- Zn2SSe (space group P3m1), neutral vacant Se site (site 2 of 3), 36-atom simulation cell, with respect to the elemental phases: PBEsol defect formation energy 3.43 eV
- Lu2LaIn5Ga4 (space group Pmm2), neutral vacant In site (site 2 of 5), 24-atom simulation cell, with respect to the elemental phases: PET-MAD-S 1.6 (machine-learned potential) defect formation energy 0.87 eV
- MgCu4Sn (space group F-43m), neutral Cu vacancy, 24-atom cell, from the pure elements: revTPSS (remark: doubtful: it includes the strain energy of another functional's geometry) defect formation energy 1.37 eV
- Na2MnCl4 (space group Pbam), neutral Cl vacancy (5-fold site), 28-atom cell, from the pure elements: PBEsol defect formation energy 3.83 eV
- WMoSi4 (space group Cmmm), neutral vacant Si site (next to 3 Mo, 5 Si and 2 W), 36-atom simulation cell, with respect to the elemental phases: PET-OMat-S (machine-learned potential) defect formation energy 2.15 eV
- TiSn3S4Se4 (space group C2/m), neutral S vacancy (next to 2 Sn and 1 Ti), 24-atom cell, from the pure elements: r2SCAN (remark: doubtful: it includes the strain energy of another functional's geometry) defect formation energy 1.40 eV
- cubic BaZrO3 (space group Pm-3m), neutral O vacancy, 35-atom cell, from the pure elements: SevenNet-l3i5 (machine-learned potential) defect formation energy 6.22 eV
- Sn4SiGe3 (space group Pm), neutral vacant Ge site (site 3 of 3), 32-atom simulation cell, with respect to the elemental phases: LDA (remark: doubtful: it includes the strain energy of another functional's geometry) defect formation energy 1.90 eV
- InGa2AlO6 (space group R3), neutral vacant In site, 40-atom simulation cell, with respect to the elemental phases: PBEsol (remark: doubtful) defect formation energy 8.02 eV
- LiNbO3-type lithium tantalate, neutral native Li interstitial, 40-atom simulation cell, with respect to the elemental phases: r²SCAN+D3(BJ) defect formation energy -0.14 eV
- alpha-Ti3C2Si, neutral vacant C site, 48-atom simulation cell, with respect to the elemental phases: LDA (remark: doubtful: it includes the strain energy of another functional's geometry) defect formation energy 2.50 eV
- hexagonal tungsten(VI) oxide (space group P6/mmm), neutral vacant W site, tungsten-rich, 24 atoms/cell: r²SCAN+rVV10 defect formation energy 17.25 eV
- InAl2P2As (space group P3m1), neutral antisite As on the Al sublattice (next to 3 As and 1 P), 54-atom simulation cell, with respect to the elemental phases: PET-OMat-S+D3(BJ) (machine-learned potential) defect formation energy 2.18 eV
- GaAlAs2 (space group R3m), neutral vacant Al site (site 1 of 2), 32-atom simulation cell, with respect to the elemental phases: PBE (remark: doubtful) defect formation energy 3.62 eV
- Hf3TaSe7Te (space group P3m1), neutral native Ta interstitial, 36-atom simulation cell, with respect to the elemental phases: rVV10 defect formation energy 1.70 eV
- Sn4S7Se (space group Pm), neutral S vacancy (site 4 of 7), 24-atom cell, from the pure elements: PET-OMat-S+D3(BJ) (machine-learned potential) defect formation energy 1.82 eV
- BeCo2Si (space group Fm-3m), neutral Co-on-Be antisite, 32-atom cell, from the pure elements: PBE (remark: doubtful: it includes the strain energy of another functional's geometry) defect formation energy 2.00 eV
- Mo4SSe7 (space group Pm), neutral vacant Se site (site 2 of 7), 24-atom simulation cell, with respect to the elemental phases: PET-OMat-S+D3(BJ) (machine-learned potential) defect formation energy 3.25 eV
- GeSSe (space group P-3m1), neutral S vacancy, 54-atom cell, from the pure elements: r²SCAN+D3(BJ) defect formation energy 1.51 eV
- Ag5Pb2O6 (space group P-31m), neutral antisite Ag on the Pb sublattice, 26-atom simulation cell, with respect to the elemental phases: PBE (remark: doubtful: it includes the strain energy of another functional's geometry) defect formation energy 2.61 eV
- ScNbInC (space group P-6m2), neutral In vacancy (next to 6 In and 6 Sc), 32-atom cell, from the pure elements: PBE (remark: doubtful: it includes the strain energy of another functional's geometry) defect formation energy 1.41 eV
- WMoTe4 (space group P-6m2), neutral vacant W site, 24-atom simulation cell, with respect to the elemental phases: rev-vdW-DF2 defect formation energy 2.37 eV
- Mg3H4O5 (space group P-3m1), neutral vacant O site (site 2 of 3), 48-atom simulation cell, with respect to the elemental phases: r²SCAN+D3(BJ) (remark: doubtful: it includes the strain energy of another functional's geometry) defect formation energy 4.25 eV
- Ga4P3As (space group P-4m2), neutral native P interstitial, 32-atom simulation cell, with respect to the elemental phases: PET-OMat-S (machine-learned potential) defect formation energy 3.12 eV
- zirconium nitride (ZrN) (space group P6_3/mmc), neutral vacant Zr site, Zr-rich chemical potentials, 36 atoms per supercell, biaxial ε∥ = +1.5% in (0001): PET-OMat-S (machine-learned potential) defect formation energy 4.01 eV
- nickel phosphorus trisulfide (NiPS3) (space group C2/m), neutral C at an interstitial site, 30-atom simulation cell, with respect to the elemental phases: LDA (remark: doubtful: it includes the strain energy of another functional's geometry) defect formation energy 2.22 eV
- marcasite FeTe2 (space group Pnnm), neutral Li interstitial, 24-atom cell, Te-rich: r2SCAN defect formation energy 0.41 eV
- Si2CGe (space group P3m1), neutral Ge vacancy (site 3 of 3), 36-atom cell, from the pure elements: PBE (remark: doubtful) defect formation energy -1.91 eV
- SnGeS2Se2 (space group C2/m), neutral vacant Sn site, 36-atom simulation cell, with respect to the elemental phases: PET-OMAD-S+D3(BJ) (machine-learned potential) (remark: doubtful: the cell, or its vacuum, may be too small for this result) defect formation energy 3.05 eV
- Fe3CoPt5Ni3 (space group P2/m), neutral Pt-on-Ni antisite (next to 1 Co, 4 Fe and 7 Pt), 24-atom cell, from the pure elements: r²SCAN+rVV10 (remark: doubtful: it includes the strain energy of another functional's geometry) defect formation energy -0.08 eV
- In2GaAlO6 (space group P-6m2), neutral Ga-on-In antisite, 30-atom cell, from the pure elements: PBEsol defect formation energy -0.37 eV
- 4H-barium manganite (space group P6_3/mmc), neutral vacant Ba site (site 2 of 2), 40-atom simulation cell, with respect to the elemental phases: PBEsol (remark: not the ground state) defect formation energy 7.88 eV